Calculated properties

According to DFT (r2SCAN), Y2Zn8InGa in Immm has an average distance d$_{avg}$ from In to the 8 nearest atoms of 2.806 Å.